Relaxed structures from a DFT study of a free-standing 2.94 nm thick (110) film of MoSi2 (I4/mmm); 13 atomic layers, with 5.6 F atoms/nm² adsorbed in an ordered layer on the top face

They can include metastable forms, forms that only their symmetry keeps from distorting, and reference structures, such as a clean host or a free molecule. Many lattices were held, and may come from another functional.

A film (13 Mo and 26 Si atoms), relaxed in PBEsol:
39
Lattice="4.5187 0 0 2.2478 3.9199 0 0 0 42.2" pbc="T T F"
Si 2.286 1.324 7.569
Si 4.48 2.595 7.569
Mo 0 0 7.666
Si 1.112 0.644 9.802
Si 5.654 3.276 9.802
Mo 3.383 1.96 9.854
Mo 0 0 12.091
Si 2.263 1.311 12.074
Si 4.503 2.609 12.074
Si 1.117 0.647 14.33
Mo 3.383 1.96 14.34
Si 5.65 3.273 14.33
Mo 0 0 16.591
Si 2.267 1.313 16.587
Si 4.499 2.606 16.587
Si 1.115 0.646 18.844
Mo 3.383 1.96 18.845
Si 5.651 3.274 18.844
Mo 0 0 21.1
Si 2.268 1.314 21.1
Si 4.498 2.606 21.1
Si 1.115 0.646 23.356
Mo 3.383 1.96 23.355
Si 5.651 3.274 23.356
Mo 0 0 25.609
Si 2.267 1.313 25.613
Si 4.499 2.606 25.613
Si 1.117 0.647 27.87
Mo 3.383 1.96 27.86
Si 5.65 3.273 27.87
Mo 0 0 30.109
Si 2.263 1.311 30.126
Si 4.503 2.609 30.126
Mo 3.383 1.96 32.346
Si 1.112 0.644 32.398
Si 5.654 3.276 32.398
Mo 0 0 34.534
Si 2.286 1.324 34.631
Si 4.48 2.595 34.631

A film (13 Mo and 26 Si atoms), relaxed in r2SCAN:
39
Lattice="4.5187 0 0 2.2478 3.9199 0 0 0 42.2" pbc="T T F"
Si 2.282 1.322 7.521
Si 4.485 2.598 7.521
Mo 0 0 7.603
Si 1.112 0.644 9.754
Mo 3.383 1.96 9.797
Si 5.655 3.276 9.754
Mo 0 0 12.045
Si 2.264 1.312 12.037
Si 4.503 2.608 12.037
Si 1.116 0.647 14.301
Mo 3.383 1.96 14.306
Si 5.65 3.273 14.301
Mo 0 0 16.569
Si 2.268 1.314 16.568
Si 4.499 2.606 16.568
Si 1.115 0.646 18.834
Mo 3.383 1.96 18.834
Si 5.652 3.274 18.834
Mo 0 0 21.1
Si 2.269 1.314 21.1
Si 4.498 2.606 21.1
Si 1.115 0.646 23.366
Mo 3.383 1.96 23.366
Si 5.652 3.274 23.366
Mo 0 0 25.631
Si 2.268 1.314 25.632
Si 4.499 2.606 25.632
Si 1.116 0.647 27.899
Mo 3.383 1.96 27.894
Si 5.65 3.273 27.899
Mo 0 0 30.155
Si 2.264 1.312 30.163
Si 4.503 2.608 30.163
Si 1.112 0.644 32.446
Mo 3.383 1.96 32.403
Si 5.655 3.276 32.446
Mo 0 0 34.597
Si 2.282 1.322 34.679
Si 4.485 2.598 34.679

A film (1 F, 13 Mo and 26 Si atoms), relaxed in PBEsol:
40
Lattice="4.5187 0 0 2.2478 3.9199 0 0 0 42.2" pbc="T T F"
Si 2.291 1.333 7.548
Si 4.486 2.604 7.548
Mo 0.005 0.009 7.641
Si 1.118 0.653 9.78
Mo 3.389 1.968 9.83
Si 5.66 3.284 9.78
Mo 0.007 0.007 12.067
Si 2.271 1.319 12.052
Si 4.51 2.616 12.052
Si 1.126 0.652 14.307
Mo 3.392 1.965 14.316
Si 5.659 3.279 14.307
Mo 0.012 0.003 16.566
Si 2.279 1.316 16.564
Si 4.511 2.609 16.564
Si 1.13 0.645 18.821
Mo 3.398 1.959 18.819
Si 5.665 3.273 18.821
Si 2.285 1.308 21.077
Si 4.516 2.6 21.077
Mo 2.265 3.914 21.072
Si 1.135 0.633 23.333
Mo 3.403 1.947 23.324
Si 5.671 3.261 23.334
Si 2.29 1.293 25.589
Si 4.522 2.586 25.592
Mo 2.271 3.899 25.575
Mo 3.41 1.93 27.825
Si 5.676 3.243 27.844
Si 1.143 0.617 27.85
Si 2.292 1.272 30.117
Si 4.531 2.569 30.093
Mo 2.273 3.878 30.071
Mo 3.402 1.906 32.302
Si 1.133 0.59 32.359
Si 5.67 3.219 32.385
Si 2.302 1.26 34.511
Mo 2.292 3.873 34.504
Si 4.547 2.56 34.825
F 4.605 2.577 36.495

A film (1 F, 13 Mo and 26 Si atoms), relaxed in r2SCAN:
40
Lattice="4.5187 0 0 2.2478 3.9199 0 0 0 42.2" pbc="T T F"
Si 2.303 1.345 7.494
Si 4.505 2.621 7.493
Mo 0.021 0.023 7.572
Si 1.133 0.667 9.725
Si 5.676 3.299 9.725
Mo 3.405 1.983 9.767
Mo 0.022 0.024 12.014
Si 2.286 1.335 12.009
Si 4.525 2.632 12.009
Si 1.139 0.671 14.273
Mo 3.406 1.984 14.276
Si 5.673 3.297 14.273
Mo 0.024 0.025 16.539
Si 2.292 1.338 16.541
Si 4.523 2.631 16.541
Si 1.14 0.671 18.808
Mo 3.408 1.985 18.803
Si 5.677 3.299 18.808
Mo 0.026 0.026 21.068
Si 2.295 1.34 21.075
Si 4.524 2.632 21.075
Si 1.143 0.673 23.343
Mo 3.411 1.987 23.333
Si 5.679 3.301 23.342
Mo 0.029 0.028 25.596
Si 2.297 1.341 25.612
Si 4.528 2.634 25.609
Si 1.146 0.675 27.876
Mo 3.413 1.988 27.858
Si 5.68 3.301 27.882
Mo 0.033 0.03 30.115
Si 2.295 1.34 30.132
Si 4.533 2.637 30.162
Si 1.155 0.68 32.438
Mo 3.426 1.995 32.355
Si 5.694 3.309 32.416
Mo 0.018 0.021 34.571
Si 4.522 2.63 34.57
Si 2.286 1.335 34.918
F 2.215 1.294 36.577

A film (1 F, 13 Mo and 26 Si atoms), relaxed in PBEsol:
40
Lattice="4.5187 0 0 2.2478 3.9199 0 0 0 42.2" pbc="T T F"
Si 2.287 1.333 7.562
Si 4.481 2.604 7.562
Mo 4.519 0.009 7.655
Si 1.113 0.653 9.794
Mo 3.384 1.969 9.846
Si 5.655 3.284 9.794
Mo 4.519 0.009 12.084
Si 2.264 1.32 12.067
Si 4.504 2.617 12.067
Si 1.117 0.655 14.322
Mo 3.384 1.969 14.335
Si 5.651 3.282 14.322
Mo 4.519 0.009 16.586
Si 2.268 1.322 16.58
Si 4.5 2.615 16.58
Si 1.116 0.655 18.838
Mo 3.384 1.969 18.841
Si 5.652 3.282 18.838
Mo 4.519 0.009 21.095
Si 2.269 1.323 21.095
Si 4.499 2.614 21.095
Si 1.115 0.654 23.353
Mo 3.384 1.969 23.35
Si 5.653 3.283 23.353
Mo 4.519 0.009 25.606
Si 2.27 1.323 25.61
Si 4.498 2.614 25.61
Si 1.114 0.653 27.868
Mo 3.384 1.969 27.863
Si 5.654 3.284 27.868
Mo 4.519 0.009 30.12
Si 2.266 1.321 30.123
Si 4.502 2.616 30.123
Si 1.114 0.653 32.401
Mo 3.384 1.969 32.365
Si 5.654 3.284 32.401
Si 2.291 1.335 34.616
Si 4.477 2.602 34.616
Mo 4.519 0.009 34.655
F 4.519 0.009 36.589

A film (1 F, 13 Mo and 26 Si atoms), relaxed in r2SCAN:
40
Lattice="4.5187 0 0 2.2478 3.9199 0 0 0 42.2" pbc="T T F"
Si 2.283 1.331 7.52
Si 4.484 2.606 7.52
Mo 4.519 0.009 7.597
Si 1.112 0.652 9.751
Mo 3.384 1.969 9.794
Si 5.656 3.285 9.751
Mo 4.519 0.009 12.043
Si 2.265 1.32 12.036
Si 4.503 2.617 12.036
Si 1.117 0.655 14.3
Mo 3.384 1.969 14.305
Si 5.651 3.282 14.3
Mo 4.519 0.009 16.568
Si 2.268 1.322 16.566
Si 4.5 2.615 16.566
Si 1.116 0.654 18.83
Mo 3.384 1.969 18.831
Si 5.652 3.283 18.83
Mo 4.519 0.009 21.093
Si 2.269 1.323 21.094
Si 4.499 2.614 21.094
Si 1.115 0.654 23.357
Mo 3.384 1.969 23.356
Si 5.653 3.283 23.357
Mo 4.519 0.009 25.62
Si 2.27 1.323 25.621
Si 4.498 2.614 25.621
Si 1.114 0.653 27.887
Mo 3.384 1.969 27.887
Si 5.654 3.284 27.887
Si 2.266 1.321 30.15
Si 4.502 2.616 30.15
Mo 4.519 0.009 30.156
Si 1.113 0.653 32.439
Mo 3.384 1.969 32.412
Si 5.655 3.284 32.439
Mo 4.519 0.009 34.722
Si 2.283 1.331 34.653
Si 4.485 2.606 34.653
F 4.519 0.009 36.662
